crystal & case & method & remark & shift of the onset of the O K-edge absorption (relative to the same atom without the defect) [eV] & shift of the centroid of the O K-edge absorption (relative to the same atom without the defect) [eV] \\
\hline
amorphous In-Ga-Zn oxide (In:Ga:Zn = 1:2:1) & O atom (of a hydroxyl; neighbours Ga at 1.85 Å (which has 4 O), In at 2.11 Å (6 O); H at 1.003 Å; 1.0 Å from the defect) at interstitial H (charge +1; as a hydroxyl; nearest metals Ga at 2.5 Å, Ga at 2.5 Å, In at 2.6 Å, Ga at 2.9 Å and Ga at 3.3 Å) & r²SCAN with a full core hole & such values missed their lab check; a learned potential made the glass & 2.42 & 1.59 \\
amorphous InGaZnO4 quenched at 270 K/ps & O atom (neighbours Ga at 1.87 Å (which has 3 O), Zn at 2.04 Å (4 O), In at 2.18 Å (5 O), In at 2.29 Å (6 O); 3.25 Å from the defect) at an O vacancy (charge 0; the missing O was bonded to 1 In and 2 Ga; nearest metals Ga at 1.7 Å, In at 2.0 Å, Ga at 2.1 Å, Ga at 3.0 Å and Zn at 3.3 Å) & r²SCAN with a full core hole & such values missed their lab check; a learned potential made the glass & -0.55 & 0.26 \\
amorphous InGaZnO_x (In/Ga/Zn molar ratio 1/1/4) & O atom (of a hydroxyl; neighbours Ga at 1.99 Å (which has 5 O), Zn at 2.01 Å (4 O), Zn at 2.18 Å (5 O); H at 0.979 Å; 0.98 Å from the defect) at interstitial H (charge +1; as a hydroxyl; nearest metals Zn at 2.4 Å, Ga at 2.5 Å, Zn at 2.7 Å, Zn at 2.7 Å and Zn at 2.7 Å) & LAK with a full core hole on r²SCAN geometries & such values missed their lab check; a learned potential made the glass; includes a lasting rearrangement of the glass & 1.63 & 1.16 \\
amorphous In-Zn oxide (In:Zn = 1:3) & O atom (neighbours Zn at 1.95 Å (which has 3 O), Zn at 1.98 Å (4 O), In at 2.09 Å (5 O), In at 2.13 Å (6 O); 2.78 Å from the defect) at an O vacancy (charge 0; the missing O was bonded to 2 In and 2 Zn; nearest metals Zn at 1.6 Å, In at 2.0 Å, Zn at 2.2 Å, In at 2.6 Å and Zn at 2.7 Å) & LAK with a full core hole on r²SCAN geometries & such values missed their lab check; a learned potential made the glass; it may ionize in a larger cell & -0.53 & -0.02 \\
amorphous InGaZnO_x (In/Ga/Zn molar ratio 1/1/2) & O atom (neighbours Ga at 1.84 Å (which has 4 O), Zn at 2.01 Å (3 O), Zn at 2.10 Å (4 O), In at 2.21 Å (6 O); 3.74 Å from the defect) at an O vacancy (charge +2; the missing O was bonded to 3 In and 1 Zn; nearest metals In at 2.1 Å, In at 2.2 Å, Zn at 2.4 Å, In at 2.8 Å and Zn at 3.5 Å) & r²SCAN with a full core hole & such values missed their lab check; a learned potential made the glass; includes a lasting rearrangement of the glass & -0.26 & 0.21 \\
amorphous InGaZnO_x (In/Ga/Zn molar ratio 4/1/1) & O atom (neighbours Zn at 1.98 Å (which has 5 O), In at 2.13 Å (4 O), In at 2.16 Å (6 O), In at 2.22 Å (6 O); 2.96 Å from the defect) at an O vacancy (charge 0; the missing O was bonded to 2 In, 1 Ga and 1 Zn; nearest metals Ga at 1.3 Å, In at 2.0 Å, In at 2.4 Å, Zn at 2.5 Å and In at 3.5 Å) & LAK with a full core hole on r²SCAN geometries & such values missed their lab check; a learned potential made the glass & -0.63 & 0.18 \\
amorphous In-Ga oxide (In:Ga = 3:1) & O atom (of a hydroxyl; neighbours Ga at 1.91 Å (which has 5 O), Ga at 1.95 Å (5 O); H at 0.978 Å; 0.98 Å from the defect) at interstitial H (charge +1; as a hydroxyl; nearest metals Ga at 2.4 Å, In at 2.5 Å, Ga at 2.5 Å, In at 2.6 Å and In at 3.3 Å) & r²SCAN with half a core hole & such values missed their lab check; a learned potential made the glass & 2.40 & 1.63 \\
amorphous In-Ga-Zn oxide (In:Ga:Zn = 5:1:3) & O atom (neighbours Ga at 1.86 Å (which has 4 O), In at 2.10 Å (5 O), In at 2.27 Å (6 O); 2.73 Å from the defect) at an O vacancy (charge +2; the missing O was bonded to 1 In, 1 Ga and 2 Zn; nearest metals Zn at 2.0 Å, Zn at 2.3 Å, In at 2.6 Å, Ga at 2.9 Å and Ga at 3.2 Å) & r²SCAN with half a core hole & such values missed their lab check; a learned potential made the glass; includes a lasting rearrangement of the glass & -0.74 & -0.27 \\